Compound, Symmetry, Functional, Theoretical excess of the smallest direct bandgap over the fundamental bandgap at the DD-RSH-CAM level [eV]
LiCa2CuP2, Pnma, DD-RSH-CAM with spin-orbit coupling, 0.05
Li2Ge3ON4, Cm, DD-RSH-CAM with spin-orbit coupling, 0.14
HgI2, I-42d, DD-RSH-CAM with spin-orbit coupling, 0.00
Zn(SeCN)2, P212121, DD-RSH-CAM with spin-orbit coupling, 0.00
NaLiS, P63/mmc, DD-RSH-CAM, 0.00
Sb3AsO6, P-1, DD-RSH-CAM with spin-orbit coupling, 0.01
Ba3Ti2GeO9, Cm, DD-RSH-CAM with spin-orbit coupling, 0.11
BAsO3, Cc, DD-RSH-CAM with spin-orbit coupling, 0.29
MgIn2Se4, R-3m, DD-RSH-CAM with spin-orbit coupling, 0.00
ZnGa2GeO6, R3, DD-RSH-CAM with spin-orbit coupling, 0.08
tetragonal Na3PS4, P-42_1c, DD-RSH-CAM, 0.00
AgSbP2Se6, P2_1, DD-RSH-CAM with spin-orbit coupling, 0.06
LiPbLaCl6, P3, DD-RSH-CAM with spin-orbit coupling, 0.44
NaZnP, P4/nmm, DD-RSH-CAM with spin-orbit coupling, 0.00
KSbP2S6, P2_1, DD-RSH-CAM with spin-orbit coupling, 0.08
LiAgBr2, I-42d, DD-RSH-CAM with spin-orbit coupling, 0.00
TlHCl2, I4/mcm, DD-RSH-CAM with spin-orbit coupling, 0.00
CsSnCl3, R3m, DD-RSH-CAM with spin-orbit coupling, 0.03
C2H, R-3m, DD-RSH-CAM, 0.00
Mg2SnCl6, P-31m, DD-RSH-CAM with spin-orbit coupling, 0.00
NaH2Se(SeH), P2_1, DD-RSH-CAM with spin-orbit coupling, 0.00
CsNaTe, P4/nmm, DD-RSH-CAM with spin-orbit coupling, 0.11
KTlCl4, I4_1/a, DD-RSH-CAM with spin-orbit coupling, 0.00
Li4MgP2, R3m, DD-RSH-CAM, 0.68
CdIn2SiP4, I-42m, DD-RSH-CAM with spin-orbit coupling, 0.00
RbSrBi, P4/nmm, DD-RSH-CAM with spin-orbit coupling, 0.00
SrLa4Ti4O15, P321, DD-RSH-CAM with spin-orbit coupling, 0.02
NaI, Fm-3m, DD-RSH-CAM with spin-orbit coupling, 0.00
TlAlSe2, I4/mcm, DD-RSH-CAM with spin-orbit coupling, 0.05
Hg3SbS4Cl, P6_3mc, DD-RSH-CAM with spin-orbit coupling, 0.33
InSbS2, Pc, DD-RSH-CAM with spin-orbit coupling, 0.09
Li2MgH4, Pbam, DD-RSH-CAM, 0.63